According to rev-vdW-DF2, Rh(100) with adsorbed SiHCl3 (remark: some starts fell apart, so it may be short-lived) has a shortest Cl-Rh distance (adsorbate Cl, surface Rh) of 2.67 angstrom, a length of the longest Cl-Si bond within the adsorbed species of 2.06 angstrom and an intra-adsorbate Si–H bond length of 1.48 angstrom.